First-principles data

crystal; space group; functional; bulk modulus [GPa]
TaAs; I41md; DFT-r2SCAN; 188
CaGeN; No. 129; DFT-r2SCAN; 89
ThRu₃B₂; No. 191; DFT-r2SCAN; 243
NaS₂ (sodium tetrasulfide); No. 122; DFT-r2SCAN; 23
Mg7Ag2; C2/m; DFT-r2SCAN; 49
M'-type lutetium tantalate; -; r2SCAN+U; 135
In₂AlN₃; No. 36; DFT-PBEsol; 156
Li₃LuO₃; No. 148; DFT-r2SCAN; 98